Task: estimate the ωB97M-V//r2SCAN+rVV10 result for Br2 adsorbed on Si(111), with one H on each top Si atom (coverage 0.87 per nm², reacted: split into 2 × Br (on Si), 1 Br-Br bond opened) (remark: not checked against measurements; other products may be lower).
Answer: ΔE_ads, reactive, from the gas phase (exothermic < 0) -2.05 eV

Q: What does ωB97M-V//r2SCAN+rVV10 give for MoO2Cl2(ads) on a-InGaZnO4, OH site density 6.9 /nm² (coverage 0.86 per nm², reacted: split into MoO2Cl (on O) and Cl (on Ga), 1 Mo-Cl bond opened) (remark: not checked against measurements; one small patch, and a learned potential made the glass; the surface is metastable, as it has a lower form; other products may be lower)?
A: The ΔE_ads, reactive, from the gas phase (exothermic < 0) is -2.28 eV.

Task: estimate the HSE06-D3//r2SCAN+rVV10 result for HF adsorbed on bare 4H-SiC(11-20) (coverage 0.93 per nm², reacted: split into F (on Si) and H (on C), 1 F-H bond opened) (remark: the same calculation in r2SCAN+rVV10 missed its lab check).
Answer: ΔE_ads, reactive, from the gas phase (exothermic < 0) -3.80 eV

Task: estimate the r2SCAN+rVV10 result for O3 on aminated m-HfO2(001) (3.8 bridging NH2 and 3.8 bridging OH per nm²) (coverage 0.95 per nm², reacted: split into O2H (with H from the surface, on Hf) and NOH2 (with NH2 from the surface, unbound), 1 O-O bond opened) (remark: not checked against measurements; the surface is metastable, as it has a lower form; other products may be lower).
Answer: ΔE_ads, reactive, from the gas phase (exothermic < 0) -1.35 eV

Q: What does r2SCAN+rVV10 give for H2S adsorbed on bare Ge(111), with adatoms and rest atoms (2×2) (coverage 0.60 per nm², reacted: split into SH (on Ge) and H (on Ge), 1 S-H bond opened) (remark: this method missed its lab check; other products may be lower)?
A: The ΔE_ads, reactive, from the gas phase (exothermic < 0) is -1.80 eV.

Q: What does rev-vdW-DF2//r2SCAN+rVV10 give for AlEt3 adsorbed on dried amorphous SiO2, with strained, exposed Si and 1.4 free OH per nm² (coverage 0.69 per nm², reacted: split into AlC4H10 (on O) and C2H5 (on Si), 1 Al-C bond opened) (remark: the same calculation in r2SCAN+rVV10 missed its lab check; one small patch, and a learned potential made the glass; counts from the monomer, though the vapour can be largely dimers; the surface is metastable, as it has a lower form; other products may be lower)?
A: The ΔE_ads, reactive, from the gas phase (exothermic < 0) is -3.66 eV.

Task: estimate the ωB97M-V//r2SCAN+rVV10 result for B2H6 adsorbed on hydroxylated hexagonal La2O3(0001), with 10.0 OH per nm² (coverage 0.83 per nm², reacted: 1 of its B on 1 O, 1 of its H on 1 La, rearranged, and in the adsorbate 1 B-H bond opened, and in the surface 1 O-H bond opened and 1 O-H bond formed) (remark: not checked against measurements; one of several forms of this termination; the surface is metastable, as it has a lower form; other products may be lower).
Answer: ΔE_ads, reactive, from the gas phase (exothermic < 0) -1.67 eV

Q: What does ωB97M-V//r2SCAN+rVV10 give for SiH4/anatase-TiO2(001), clean surface (coverage 0.78 per nm², reacted: split into SiH3 (on O) and H (on Ti), 1 Si-H bond opened) (remark: not checked against measurements; the real surface's reconstruction is left out; other products may be lower)?
A: The ΔE_ads, reactive, from the gas phase (exothermic < 0) is -1.60 eV.

Task: estimate the r2SCAN+rVV10 result for benzaldehyde adsorbed on Si0.5Ge0.5(100)-(2×1), with one H on each dimer atom (coverage 0.82 per nm², reacted: C7H7O (with H from the surface, on Si)) (remark: not checked against measurements; one random arrangement of the alloy; other products may be lower).
Answer: ΔE_ads, reactive, from the gas phase (exothermic < 0) -1.77 eV

Q: What does vdW-DF2 give for HBr adsorbed on the Mo(110)(2×1)-O surface with O in threefold hollows at 1/2 ML (coverage 0.89 per nm², reacted: split into Br (on Mo) and H (on Mo), 1 Br-H bond opened) (remark: not checked against measurements)?
A: The ΔE_ads, reactive, from the gas phase (exothermic < 0) is -1.52 eV.

Q: What does vdW-DF2 give for HBr(ads) on TiN(111) with oxygen termination (1 ML, next nitrogen sites) and an H:O ratio of 1:3 in the terminating layer, H being bound to O (coverage 1.08 per nm², reacted: split into Br (unbound) and H (on O), 1 Br-H bond opened) (remark: not checked against measurements; an idealized termination; other products may be lower)?
A: The ΔE_ads, reactive, from the gas phase (exothermic < 0) is -0.41 eV.

Q: What does rev-vdW-DF2//r2SCAN+rVV10 give for SiMe3(NMe2) adsorbed on bare AlN(10-10) (coverage 1.08 per nm², reacted: split into SiC4H12N (on Al and N) and CH3 (on Al), 1 Si-C bond opened) (remark: not checked against measurements; other products may be lower)?
A: The ΔE_ads, reactive, from the gas phase (exothermic < 0) is -3.43 eV.

Task: estimate the r2SCAN+rVV10 result for GaMe3 adsorbed on fluorinated β-Ga2O3(010), with 2.9 terminal F and 8.7 bridging F per nm² (coverage 0.73 per nm², reacted: split into GaC2H6 (on F) and CH3 (on Ga), 1 Ga-C bond opened) (remark: not checked against measurements; the surface is metastable, as it has a lower form; other products may be lower).
Answer: ΔE_ads, reactive, from the gas phase (exothermic < 0) -2.82 eV

Q: What does r2SCAN+rVV10 give for O2 on clean NiAl(110) (coverage 1.08 per nm², reacted: split into 2 × O (on Al and Ni), 1 O-O bond opened) (remark: this method missed its lab check)?
A: The ΔE_ads, reactive, from the gas phase (exothermic < 0) is -6.64 eV.

Task: estimate the HSE06-D3//r2SCAN+rVV10 result for SiMe3(OMe) adsorbed on bare α-Al2O3(0001) (coverage 0.73 per nm², reacted: split into SiC3H9O (on Al and O) and CH3 (on Al), 1 Si-C bond opened) (remark: not checked against measurements; other products may be lower).
Answer: ΔE_ads, reactive, from the gas phase (exothermic < 0) -2.20 eV

Q: What does rev-vdW-DF2//r2SCAN+rVV10 give for SiH3(NMe2) adsorbed on fluorinated wurtzite ZnO(10-10), with 11.9 F per nm² (coverage 0.75 per nm², reacted: split into SiC2H8N (on O) and H (on Zn), 1 Si-H bond opened) (remark: not checked against measurements; the surface is metastable, as it has a lower form; other products may be lower)?
A: The ΔE_ads, reactive, from the gas phase (exothermic < 0) is -1.28 eV.